First-principles data

Q: What does DD-PBE0 on HSE06 geometries give for Y on Hf's site next to interstitial H in monoclinic HfO2 (P21/c) (charge -1, spin 1/2, about C1 symmetry, nucleus: H with 1 O at 0.98 Å, 1 Hf at 2.33 Å and 1 Y at 2.73 Å, part of the defect, 2.33 Å from the atom with the most spin) (remark: this charge is never the stable one)?
A: The ¹H Fermi contact coupling is 8.36 MHz, the electron–nuclear dipolar coupling A_dip of ¹H (A∥ = A_iso + 2A_dip) is 2.10 MHz and the atomic spin population (Voronoi partitioning) is 0.012 electrons.

Q: What does HSE give for the (Y_Al + H_i) complex in AlN (charge 0, spin 1/2, about Cs symmetry, nucleus: H with 2 Al at 2.00 Å, 4 N at 2.04 to 2.28 Å and 1 Y at 2.15 Å, part of the defect and with the most spin) (remark: this charge is never the stable one)?
A: The ¹H Fermi contact coupling is 1083 MHz, the electron–nuclear dipolar coupling A_dip of ¹H (A∥ = A_iso + 2A_dip) is 2.33 MHz, the atomic spin population (Voronoi partitioning) is 0.531 electrons, the s-orbital spin population in the atom's PAW sphere is 0.284 electrons and the p-projected spin magnetization within the atom's PAW sphere is 0.002 electrons.